crystal, symmetry, case, method, remark, result
Zr3Rh2IrBi3, "P3m1, no. 156", -, r2SCAN+rVV10, -, enthalpy of formation -0.8 eV per atom
CaCrF6, "R-3, no. 148", -, r2SCAN+U, the magnetic order is undecided, net spin moment 0.2 μ_B/atom
Li4Mg2ON2, "P-3m1, no. 164", "gap: HSE06, wavelength: 589, thickness: 500", "an independent-particle absorption spectrum (r2SCAN, shifted to HSE06's gap)", -, calculated blueshift of the optical absorption onset from the electronic band gap 0.03 eV; polarization-dependent absorption edge shift 0.32 eV; absorption coefficient at 589 nm 0.00 per μm; theoretical maximum solar cell efficiency for a film 500 nm thick 0.0 %; νd 23.1
Cd3Se2Br2, "P-4m2, no. 115", -, r2SCAN+rVV10, -, D_calc 5.13 g/cc; energy relative to competing phases 41 meV per atom; cohesive energy per atom 2.59 eV per atom
BaPdH3, "Cmcm, no. 63", -, r²SCAN, -, net spin moment 0.0 μ_B/atom
mercuric iodate (Hg(IO3)2), "P3, no. 143", -, r2SCAN+rVV10, -, enthalpy of formation -0.4 eV per atom
perovskite CaCoH3, -, -, r²SCAN, -, calculated minimum direct band gap 2.01 eV
NaMgAs, "P4/nmm, no. 129", -, HSE06, -, enthalpy of formation -0.7 eV per atom